DFT results

crystal  symmetry  system  theory  remark  result
LiCu3  I4/mmm  (100) surface  r2SCAN  -  work function Φ 3.8 eV
Ca₅Ir₃O₁₂  P-62m, hexagonal  neutral O vacancy, O-rich regime  r2SCAN  -  energy of formation 3.5 eV
Mn₂NbS₆  P-31m, trigonal  -  r2SCAN+rVV10  -  density 3.88 g cm⁻³; energy above the convex hull of competing phases 76 meV/atom; cohesive energy of the solid 4.45 eV/atom; DOS at E_F 0.34 per eV per atom
Ni₂CoSe₄  C2/m, monoclinic  -  r2SCAN  -  shear modulus 41 GPa; tensile modulus 106 GPa
Pd₄Au₃  Immm, orthorhombic  O interstitial  r2SCAN  -  binding energy of a single interstitial O atom -0.83 eV; ΔV on adding one O atom 12.9 Å^3; M_tot(host cell + one O atom) − M_tot(host cell) 0.00 Bohr magnetons
NiIn2  I4/mmm  -  r2SCAN  -  net magnetization 0.0 Bohr magnetons per atom
Bi₄GeTe₇  P-3m1, trigonal  neutral Te vacancy, Te-rich regime  r2SCAN+D4  -  energy of formation 1.6 eV
FePd₂Au (102)  P4/mmm, tetragonal  slab: large  RPBE  relaxed again to a c axis 9% longer than its try's  E_ads(O) from RPBE 0.28 eV; DFT-RPBE CO adsorption energy -1.03 eV; RPBE adsorption energy of O relative to that of CO 1.311 eV